Calculated properties

ScSrP(100) [P4/nmm], 16.6 Å thick film / DFT (PBEsol) / workfunction: 3.2 eV